Q: What does HISS give for a (100)-oriented surface of Au6Ag2In (C2/m, monoclinic) (d_slab = 8.7 Å) (remark: doubtful: it includes the strain energy of another functional's geometry)?
A: The E_surf is 1.00 J/m2.

Q: What does HSE06+D3 give for a 2D sheet of Al2S2Se (C2/m, monoclinic) (2-layer)?
A: The cleavage energy E_cl is 0.21 J/m2.